compound & symmetry & system & functional & e²qQ/h for ⁶⁹Ga [MHz] & N↑ − N↓ in the atom's Voronoi cell [electrons] \\
\hline
wurtzite GaN & P63mc & Zn on Ga's site, charge 0, spin 1/2, about Cs symmetry, nucleus: Ga with 4 N at 1.93 to 1.95 Å, 1.95 Å from the atom with the most spin & DD-PBE0 on HSE06 geometries & 6.98 & -0.003 \\